First-principles data

Task: estimate the rev-vdW-DF2 result for Ni(CH3C(O)CHC(CH2)O)(acac) adsorbed on Al-terminated Ni2Al3(10-11) (acac: acetylacetonate).
Answer: shortest Ni–Al bond length between adsorbate and surface 2.28 Å, shortest C–Al bond length between adsorbate and surface 2.07 Å, shortest O–Al bond length between adsorbate and surface 1.79 Å, largest C-C bond length inside the adsorbate 1.52 Å, maximum Ni–O bond distance in the adsorbate 2.18 Å and maximum C–O bond distance in the adsorbate 1.50 Å